Formula, Symmetry, Method, Result
Rb3Ca2NpS6, C2/m, r2SCAN+rVV10, avg. Bader charge (Rb) 0.80 e; avg. Bader charge (Ca) 1.52 e; avg. Bader charge (Np) 2.08 e; avg. Bader charge (S) -1.25 e
CsHgF5, Imma, DFT-r2SCAN, avg. Bader charge (Cs) 0.96 e; avg. Bader charge (Hg) 1.91 e; avg. Bader charge (F) -0.57 e
GaZrSbO6, P42nm, DFT-r2SCAN, avg. Bader charge (Ga) 2.05 e; avg. Bader charge (Zr) 2.73 e; avg. Bader charge (Sb) 3.10 e; avg. Bader charge (O) -1.31 e
C5H4INO, Pna21, r2SCAN+rVV10, avg. Bader charge (C) 0.31 e; avg. Bader charge (H) 0.22 e; avg. Bader charge (O) -1.24 e; avg. Bader charge (N) -1.35 e; avg. Bader charge (I) 0.13 e
Ba2Sr2Fe4O11, Cmmm, r2SCAN+U, avg. Bader charge (Ba) 1.57 e; avg. Bader charge (Sr) 1.62 e; avg. Bader charge (Fe) 1.87 e; avg. Bader charge (O) -1.26 e
Cs2KUCl6, Fm-3m, r2SCAN+U, avg. Bader charge (Cs) 0.91 e; avg. Bader charge (K) 0.85 e; avg. Bader charge (U) 2.11 e; avg. Bader charge (Cl) -0.80 e
Ag2GeSbTe4, P2/m, r2SCAN+rVV10, avg. Bader charge (Ag) 0.19 e; avg. Bader charge (Ge) 0.43 e; avg. Bader charge (Sb) 0.58 e; avg. Bader charge (Te) -0.35 e
Mg4Sn3, Immm, DFT-r2SCAN, avg. Bader charge (Mg) 1.41 e; avg. Bader charge (Sn) -1.88 e